With r2SCAN+D3(BJ), we obtain for lithium substituting for vanadium (Li<sub>V</sub>) (4-fold site) in beta-vanadium pentoxide (1 out of 8) a unit cell dimension a of 6.305 Å, a b of 3.565 Å, a c of 7.047 Å, a doped-site bond distance d<sub>avg</sub>, averaged over the 4 nearest neighbours of 1.965 Å and a ΔV/V (per-atom volumes) of 0.857 %. With rVV10, we obtain for Rh substituting for Ge in alpha-GeSe (Pnma) (1 in 16) a unit cell dimension a of 10.84 Å, a b of 3.878 Å, a c of 4.658 Å, a doped-site bond distance d<sub>avg</sub>, averaged over the 3 nearest neighbours of 2.567 Å and a ΔV/V (per-atom volumes) of -2.480 %. Calculations on antimony substituting for tellurium (Sb<sub>Te</sub>) in Cu2 K1 Na1 Te2 (P-3m1, trigonal) (1 out of 8) with r²SCAN yield a unit cell dimension a of 4.395 Å, a c of 9.435 Å, a doped-site bond distance d<sub>avg</sub>, averaged over the 3 nearest neighbours of 2.501 Å and a ΔV/V (per-atom volumes) of 0.690 %. With HSE06, we obtain for GaAl3P2As2 (P3m1) a unit cell dimension a of 3.935 Å, a c of 12.94 Å, a D<sub>calc</sub> of 3.469 g/cm³, a mean nearest-neighbour (NN) spacing of 2.401 Å and a minimum interatomic distance of 2.378 Å.